Computed values

HSE06@PBE gives PbCsBr3 (space group I4/mcm) a calculated band gap of 2.51 eV.
LDA gives SnSrO3 (space group Imma) (+1.5% biaxial strain parallel to (001)) a calculated band gap of 1.39 eV. As measured, unstrained SnSrO3 (Pnma) has a band gap of 3.93 eV.
HSE06 predicts that AgLiTe (space group F-43m) has a calculated band gap of 1.64 eV.
HSE06@PBE predicts that Ge2SiN4 (space group Pm) has a calculated band gap of 4.42 eV.
rev-vdW-DF2 gives Ge4S2SeTe (space group Pm) (+1% biaxial strain in the (001) plane) a calculated band gap of 0.67 eV.
GGA-PBEsol predicts that Pd6FeMn (space group P4/mmm) (-0.75% biaxial strain parallel to (001)) has a calculated band gap of 0.00 eV.
GGA-PBE gives Ti2ZrHf3N6 (space group Pm) (-1.5% biaxial strain parallel to (001)) a calculated band gap of 0.00 eV.
HSE06@PBE predicts that Li6ZnO4 (space group P42/nmc) (+1.5% biaxial strain in the (001) plane) has a calculated band gap of 5.16 eV.
HSE06 gives SnGeS2 (space group R-3m) (remark: doubtful: the step to a band edge, which was taken from another method's bands, may not hold here) a calculated band gap of 0.00 eV.
HSE06@PBE predicts that ZnPbSe2 (space group R3m) (external pressure of 4.5 GPa) has a calculated band gap of 0.58 eV.
GW (G0W0 from PBE) predicts that rhombohedral LaAlO3 (space group R-3c) has a calculated band gap of 5.83 eV. In the lab, it shows a band gap of 5.6 eV (perovskite).
HSEsol gives HfSi3O8 (space group P2) a calculated band gap of 6.40 eV.
GGA-PBEsol gives CoOs (space group Pm-3m) a calculated band gap of 0.00 eV.
HSE06@PBE gives CsHSO4 (space group P21/c) (-1.5% biaxial strain parallel to (100)) a calculated band gap of 7.24 eV.
GGA-PBEsol gives NiPtGe (space group Pm) (-2% [001] uniaxial strain) a calculated band gap of 0.00 eV.
r²SCAN gives NiCo2Fe2 (space group C2/m) (external pressure of 10 GPa) a calculated band gap of 0.00 eV.